DFT results

Mn8Pt7Be [I4/mmm] was studied in DFT-r2SCAN, where its bulk modulus B equals 163 GPa. Within DFT-PBEsol, the (0 0 1) surface plane of barium titanium nitride (BaTiN₂) [P4/nmm] is found to have a VBM depth below vacuum of 1.89 eV. Within DFT-r2SCAN, the (202̄3) surface plane of molybdenum technetium carbide (Mo₂Tc₂C₃) [P6̄m2] is found to have a γ_surf of 3.40 J m⁻². AgMgAlS3 [C2221] was studied in DFT-HSE06, where its calculated band gap Eg equals 2.81 eV. Within DFT-r2SCAN, the Mo-Ni-Pd compound MoNiPd [Pmmn] is found to have an average volume per atom of 13.5 Å³/atom. Within DFT-r2SCAN, cesium gallium hydride (CsGaH₃) [P1̄] is found to have a ΔEf of -0.29 eV per atom. Within DFT-r2SCAN, potassium barium iridium oxide (KBa₂IrO₆) [P2₁/c] is found to have a relative mass loss Δm/m0 for the first O₂ release step of 0.9 %. The (112̄0) surface plane of titanium tantalum carbide (TiTa₂C₃) [P3̄m1] (slab: large) was studied in learned potential, on a structure that it relaxed and DFT didn't, where its ΔE_H* (MLFF energy and relaxation, not DFT-relaxed) equals -0.98 eV.